Simulation summary

Ru2SrBa3O9 (space group #15) by r2SCAN -> electron effective mass along [010] 2.2 m₀, effective electron mass in the a direction 3.7 m₀
Al9Zn2Y3 (space group #71) by r2SCAN -> electronic density of states at the Fermi level N(EF) 0.27 per eV per atom